formula; symmetry; system; method; frequency at 50% cumulative lattice thermal conductivity [cm^-1]; frequency at 90% cumulative lattice thermal conductivity [cm^-1]
orthorhombic Ca4(CN2)N2; Pnma, No. 62; temperature: 300 K; r²SCAN; 87; 248